Calculated properties

Crystal & Theory & Remark & Largest Ti-N bond length inside the adsorbate [angstrom] & Largest C-N bond length inside the adsorbate [angstrom] & Intramolecular C–H bond length of the adsorbed species [angstrom] \\
\hline
Ti(N(CH3)2)4 adsorbed on Si/Ti-terminated C54-TiSi2(131) (axes a < b < c) & rev-vdW-DF2 & some starts fell apart, so it may be short-lived & 2.18 & 1.49 & 1.14 \\